Computed values

Crystal & Symmetry & Case & Functional & Smallest-magnitude principal value of the ¹³C hyperfine tensor [MHz] & ¹³C hyperfine principal value A_2 (intermediate in magnitude) [MHz] & ¹³C hyperfine principal value A_zz (largest in magnitude) [MHz] & Core-polarization correction to the ¹³C Fermi-contact hyperfine coupling [MHz] \\
\hline
4H-SiC & P63mc & O on C's site next to a vacancy of C, 4H polytype, charge +1, spin 1/2, on the hexagonal site of C and the quasi-cubic site of C, about Cs symmetry, nucleus: C with 4 Si at 1.87 to 1.90 Å, 1.87 Å from the atom with the most spin, mean of 2 alike & HSE06 & 20.2 & 20.4 & 36.4 & -5.17 \\